* BiVO4 in P-4m2: DFT-PBE computed bandgap 0.00 eV
* Si4TaTi in Amm2, No. 38, (001) biaxial strain, ε = +1.5%: DFT-r2SCAN computed bandgap 0.00 eV
* monoclinic barium bismuth oxide in C2/m, No. 12, (001) biaxial strain, ε = +1.5%: DFT-r2SCAN computed bandgap 0.23 eV
* O2PbSn in Pmn21, No. 31: DFT-PBE computed bandgap 1.39 eV
* In3Ga5As8 in Pm: vdW-DF-C09 computed bandgap 0.00 eV
* LaO6Pb2Ta in C2/m, No. 12, (001) biaxial strain, ε = +3%: DFT-PBE computed bandgap 1.78 eV
* HfSe2SnTe2 in C2, No. 5, +1.5% uniaxial deformation along [100]: DFT-r2SCAN computed bandgap 0.71 eV
* CsCl-type LiAu in Pm-3m: PBE+D3 computed bandgap 0.00 eV
* Al3As4Ga in Amm2, No. 38, (100) biaxial strain, ε = +1.2%: PW91 computed bandgap 0.97 eV; vs observed: unstrained Ga0.25Al0.75As (alloy, F-43m): band gap 2.0 eV (300 K, indirect, Schottky barrier photoresponse)
* MoWSSe3 in P3m1, +3% uniaxial strain along [0001], other dimensions held: DFT-PBE computed bandgap 0.89 eV
* Pb2BrI3 in P3m1: HSE06@PBE computed bandgap 2.84 eV
* HfSSe in P3m1, No. 156: HSE06@PBE computed bandgap 1.34 eV